DFT results

crystalline Si(110) with a nitrided SiO2 overlayer, Si atom (bonded to 1 O at 1.61 Å, 1 N at 1.78 Å and 2 Si at 2.32 to 2.40 Å; 1.8 Å from the defect's centre; 0.7 Å into the Si from the interface) at an N dangling bond (backed by two Si) (charge +1; 0.2 Å into the Si from the interface) in a stack / hybrid DFT (HSE06) (remark: one small model of the interface; the defect has rebonded away from its first site) / intrinsic-atomic-orbital (IAO) charge of Si (ground state): 0.90 e